DFT results

At the PBEsol level, BiMg2O6Y (R3, #146) (remark: doubtful) shows a hole effective mass (harmonic mean over directions) of 3.296 m_0.